Calculated properties

Within PBEsol, a (100)-oriented NbEuNaKO₅ surface (P4/nmm) (11.3 Å thick) is found to have a net magnetic moment of 0.67 μB/atom. A (100)-oriented film of Ni₅Ge (t ≈ 11 Å, outermost Ni atoms replaced with Pd) was studied in LDA, where its net magnetic moment equals 0.03 μB/atom. Within LDA, Ni3Sn-type Pt₃U is found to have a net magnetic moment of 0.25 μB/atom. Within v2-sregTM, the (001) surface of V2Ni3 (Cmcm) (8.2 Å film) (remark: doubtful) is found to have a net magnetic moment of 0.32 μB/atom.